Computed values

formula & symmetry & case & theory & remark & result \\
\hline
Sc3Pd4Sn & Im-3m & - & r²SCAN & - & magnetic moment 0.00 Bohr magnetons per atom \\
MgSc2Te4 & Fd-3m & - & r²SCAN+rVV10 & - & shear modulus G 16 GPa; E 44 GPa \\
Cd2Zn2TeSe3 & C2 & - & G0W0 from HSE06 & - & minimum direct G0W0 band gap (HSE06 starting point) 2.25 eV; minimum direct gap minus fundamental gap (G0W0 on HSE06) 0.00 eV \\
CaFe$_3$Ti$_4$O$_{12}$ & Im$\bar{3}$ & - & spin-polarised G0W0 from HSE06 (with r²SCAN+U's spin-orbit coupling added) & - & energy separation between spin-up and spin-down conduction band minima from one-shot GW on HSE06 with spin-orbit interaction 0.00 eV; SOC-corrected G₀W₀ bandgap (HSE06 starting point) 1.96 eV; offset of the lowest unoccupied d level above the conduction band edge from HSE06-based G₀W₀ including spin-orbit coupling 0.00 eV \\
CoNiSi$_4$ & P4/mmm & - & r²SCAN & - & magnetic moment 0.00 Bohr magnetons per atom \\
CuPt-type PdAg & - & - & r²SCAN & - & shear modulus G 48 GPa; E 129 GPa \\
Ca$_3$As$_2$P & P$\bar{6}$2m & (11$\bar{2}$2) surface & r²SCAN & may be polar & specific surface energy 0.86 J/m^2 \\
HfNb$_2$B$_4$ & Immm & - & r²SCAN+DMFT at 600 K with a fixed double counting & - & magnetic-ion share of the DMFT DOS at the gap edge where that share is smaller (0 if gapless or if a wide band sets the gap) 0.00 % \\